DFT results

Task: estimate the r2SCAN result for rhombohedral B2 Ca1 O6 Pu1 [R3̄].
Answer: ab-plane hole mass 6.6 m0

Q: What does r2SCAN give for monoclinic Au1 Ba1 Ga11 [C2/m]?
A: The unscreened plasma energy of the conduction electrons is 5.81 eV, the lowest of the three principal unscreened plasma energies is 5.26 eV, the lowest plasmon energy is 12.75 eV, the −ε_1/ε_2 at 633 nm is 0.96, the percentage of solar radiation absorbed by an opaque slab is 20 % and the luminous transmittance of a 10 nm thick film is 10 %.